DFT results

[ωB97M-V//ωB97X-D3(BJ)] breakup of the free TaF₂(OH)⁻ ion into separated TaF₂ and OH⁻ fragments (remark: not checked against measurements; a ground state's spin is unsure): dissociation energy D_0 = 4.41 eV
[a collision-limit estimate on ωB97M(2)//PBE0-D3(BJ)] the gas-phase reaction MnCp(CO)2(PEt3) → MnCp(CO)2 + PEt3 (remark: not checked against measurements; far from the other functionals; a ground state's spin is unsure): common logarithm of an upper bound on the high-pressure-limit rate constant in s⁻¹ at 200 °C = -15.1, common logarithm of an upper bound on the high-pressure-limit rate constant in s⁻¹ at 300 °C = -8.7, common logarithm of an upper bound on the high-pressure-limit rate constant in s⁻¹ at 400 °C = -4.2
[rev-vdW-DF2] an adatom of Au on free-standing monolayer 2H-MoSe2 (remark: such values missed their lab check): transition level ε(0/+1) measured from the VBM = 0.04 eV, donor ionization energy (0/+1) = 1.45 eV, ε(+1/0) − E_vac = -5.49 eV, acceptor ionization energy (-1/0) = 1.15 eV, transition level ε(-1/0) measured down from the CBM = 0.34 eV, ε(0/-1) − E_vac = -4.38 eV
[one-shot HSE06 on r2SCAN+rVV10 orbitals and geometries] a free-standing (110) film of 7 cation layers cut from zinc blende (F-43m) ZnO, indexed on a 4.5 × 4.5 × 4.5 Å cell, bare (remark: not checked against measurements; the k-mesh can miss a band edge): electron affinity measured from the bulk E_C to the mean of the two surface vacuum levels = 4.83 eV
[scalar-relativistic MP2] isolated neutral Ni–W atom pair, lowest electronic state found, relative to the separate atoms (remark: not checked against measurements; less sure, as one determinant describes the pair poorly): pair interaction energy at an interatomic distance of 0.7 Å = 714.6 eV, pair interaction energy at an interatomic distance of 0.9 Å = 227.0 eV
[ωB97X-D3(BJ)] gaseous GaH2(SiMe3), name: dihydrido(trimethylsilyl)gallium: gallium–hydrogen distance (centre to ligand) = 1.580 angstrom, d(Ga–Si) = 2.401 angstrom, H–Ga–H angle = 115 °, θ_min(H–Ga–Si) = 122 °, largest H–Ga–Si bond angle = 123 °
[scalar-relativistic MP2] isolated neutral Si–Ga atom pair, lowest electronic state found, head-on collision, by centre-of-mass energy (remark: not checked against measurements): classical turning point at 1 eV = 1.747 angstrom, classical turning point at 3 eV = 1.638 angstrom, classical turning point at 10 eV = 1.434 angstrom, classical turning point at 30 eV = 1.183 angstrom, classical turning point at 100 eV = 0.902 angstrom, classical turning point at 1000 eV = 0.4728 angstrom
[r²SCAN] interstitially segregated B at the Σ3 (111)[11̄0] STGB in bcc Mo, one B atom per 0.17 nm² of boundary, pulled along its normal at 0 K with the lateral lattice held, 30-site bicrystal 4.5 Å across at its narrowest with boundaries 14 Å apart, strain counted from the clean bicrystal's length, tension positive: normal traction at 18% strain = 33.9 GPa, normal traction at 19.5% strain = 34.9 GPa
[r2SCAN+rVV10//rev-vdW-DF2] breakup of surface-bound CCN into adsorbed CN and a C adatom on the aluminum-terminated (110) face of gamma-phase TiAl (remark: not checked against measurements; the slab's lower magnetic state isn't used): surface reaction energy ΔE, each adsorbate in its own cell = 0.16 eV
[r2SCAN+rVV10] hydrogenated amorphous silicon carbide (a-SiC:H, 42 at.% H, Si₄₀C₄₄H₆₀ cell), one Xe atom, at one cell's bottleneck, in a ring of 10 Si and 10 C atoms, centred 1.31 Å from the nearest atom of the undisturbed glass, closest contact Xe to H 2.27 Å (remark: the glass is a bond-switching model): length of the diffusive jump over the energy barrier = 4.8 angstrom, maximum net displacement of a glass atom in the jump over the barrier = 2.9 angstrom, E_m of that single hop from its higher-energy site (coarser settings) = 2.14 eV, activation energy for that single hop out of the deeper well (coarser computational settings) = 2.77 eV
[r2SCAN + T-matrix and Boltzmann transport] beta-Si3N4 in P63/m, Sb on Si's site, charge +1, no free-carrier scattering, 1e20 defects/cm³ (remark: this method missed its lab check on dopants that give free carriers; the defect's scattering is probably a little low; may not be converged in the phonon mesh; this method makes the pure crystal's conductivity far too high): phonon thermal conductivity normal to the c-axis at room temperature = 55.9 W/m·K, phonon thermal conductivity parallel to the c-axis at room temperature = 102 W/m·K
[binary-encounter-Bethe (BEB) theory on Hartree-Fock orbitals with an ωB97M-V threshold] gaseous Ir(allyl), name: (allyl)iridium (remark: not checked against measurements; Hartree-Fock's electronic state may differ from DFT's): electron-impact ionisation rate coefficient for Maxwellian electrons at kT = 2 eV = 1.3e-15 m³/s, electron-impact ionisation rate coefficient for Maxwellian electrons at kT = 3 eV = 7.1e-15 m³/s, electron-impact ionisation rate coefficient for Maxwellian electrons at kT = 5 eV = 3.3e-14 m³/s, electron-impact ionisation rate coefficient for Maxwellian electrons at kT = 10 eV = 1.3e-13 m³/s
[r2SCAN on r2SCAN+rVV10 geometries] bare, unpassivated (001) surface of the C54 polymorph of TiSi₂, surface Ti atom (bonded to 2 H and 8 Si, and to C of the adsorbate; level with the adsorbate-free surface's top heavy atom) beside reacted Sn(NMe2)4 (split into C2H6NSn (on Si and Ti), 2 × C2H6N (on Ti) and C2H6N (on Si)), coverage 0.64 per nm² (remark: the thin slab distorts; the surface is metastable, as it has a lower form; other products may be lower): Ti Bader charge (ground state) = 1.25 e, net Bader charge of the core-ionized titanium atom, core-hole charge included = 0.85 e
[r²SCAN] tetragonal (P42/nmc) HfO2, clamped to the polar phase's (001) plane at +1% biaxial strain, in its own lowest orientation (remark: the same calculation in r2SCAN+rVV10 missed its lab check): film energy relative to the polar orthorhombic phase (Pca2_1) film = 85.0 meV per formula unit
[LAK on r2SCAN geometries] amorphous InGaO_x (In/Ga = 3/1), O atom (bonded to 3 In and 1 Ga; 3.57 Å from the defect) at interstitial H (charge +1; as a hydroxyl; nearest metals In at 2.6 Å, In at 2.7 Å, In at 2.8 Å, Ga at 2.9 Å and In at 3.5 Å) (remark: such values missed their lab check; a learned potential made the glass; the sign means little, as η is near 1): NQCC C_Q for ¹⁷O = -2.28 MHz
[r2SCAN ΔSCF] amorphous InZnO_x (In/Zn = 2/1), O atom (neighbours In at 2.11 Å (which has 6 O), In at 2.20 Å (6 O), In at 2.22 Å (6 O), In at 2.58 Å (4 O); 2.79 Å from the defect) at an O vacancy holding one H (charge +1; as H on metal; the missing O was bonded to 3 In; nearest metals In at 2.0 Å, In at 2.1 Å, In at 2.8 Å, In at 3.3 Å and In at 3.7 Å) (remark: not checked against measurements; a learned potential made the glass; without the cell's charged background, about 0.2 eV higher per unit of positive charge): O 1s binding energy relative to the average for oxygen in the defect-free film = 0.02 eV